DFT results

amorphous In-Ga oxide (In:Ga = 1:1), In atom (bonded to 7 O at 2.09 to 2.53 Å), defect-free, quenched sample 4
functional: r²SCAN
remark: such values missed their lab check, which had only other elements; a learned potential made the glass
C_Q(¹¹⁵In): -186 MHz
ηQ: 0.08